{"formula": "RbLi2MoBr8", "sg": "P-1", "xc": "HSE", "maximum absolute site-projected moment within Mo spheres [μ_B]": 0.98, "maximum absolute site-projected moment within Br spheres [μ_B]": 0.12}
{"formula": "Rb3Mn2F7", "sg": "I4/mmm", "xc": "HSE", "maximum absolute site-projected moment within Mn spheres [μ_B]": 4.25}
{"formula": "Na2CuVF7", "sg": "Pnma", "xc": "HSE", "maximum absolute site-projected moment within V spheres [μ_B]": 1.53, "maximum absolute site-projected moment within Cu spheres [μ_B]": 0.83}
{"formula": "Sr6YMn(BO3)6", "sg": "P-1", "xc": "HSE", "maximum absolute site-projected moment within Mn spheres [μ_B]": 3.38}
{"formula": "Bi2NiUO8", "sg": "Cmmm", "xc": "HSE", "maximum absolute site-projected moment within Ni spheres [μ_B]": 1.72, "maximum absolute site-projected moment within O spheres [μ_B]": 0.12}
{"formula": "K3Ni2PaO6", "sg": "C2/m", "xc": "HSE", "maximum absolute site-projected moment within Ni spheres [μ_B]": 1.72}
{"formula": "La4Ti9Si4O30", "sg": "C2/m", "xc": "HSE", "maximum absolute site-projected moment within Ti spheres [μ_B]": 0.70}
{"formula": "Sr2YCu2NiO7", "sg": "Ima2", "xc": "HSE", "maximum absolute site-projected moment within Ni spheres [μ_B]": 1.92, "maximum absolute site-projected moment within Cu spheres [μ_B]": 0.69, "maximum absolute site-projected moment within O spheres [μ_B]": 0.23}
{"formula": "Tl2VI2Br4", "sg": "Immm", "xc": "HSE", "maximum absolute site-projected moment within V spheres [μ_B]": 1.06}
{"formula": "PbMnCl6", "sg": "C2/c", "xc": "HSE", "maximum absolute site-projected moment within Mn spheres [μ_B]": 3.15}
{"formula": "Hg2Co3O8", "sg": "P-1", "xc": "HSE", "maximum absolute site-projected moment within Co spheres [μ_B]": 0.98, "maximum absolute site-projected moment within O spheres [μ_B]": 0.14}
{"formula": "K2NaFeO3", "sg": "Cmme", "xc": "HSE", "maximum absolute site-projected moment within Fe spheres [μ_B]": 3.70, "maximum absolute site-projected moment within O spheres [μ_B]": 0.20}
{"formula": "NaHg2F8", "sg": "C2/m", "xc": "HSE", "maximum absolute site-projected moment within Hg spheres [μ_B]": 0.18}
{"formula": "A-site-ordered perovskite BiCu3Mn4O12", "xc": "HSE", "maximum absolute site-projected moment within Mn spheres [μ_B]": 2.93, "maximum absolute site-projected moment within Cu spheres [μ_B]": 0.73}
{"formula": "Rb2Ce2DyS6", "sg": "C2/m", "xc": "HSE", "remark": "4f moments left out", "maximum absolute site-projected moment within Ce spheres [μ_B]": 0.65}
{"formula": "Ce2PmSm3N6", "sg": "C2/m", "xc": "HSE", "remark": "4f moments left out", "maximum absolute site-projected moment within Ce spheres [μ_B]": 0.75}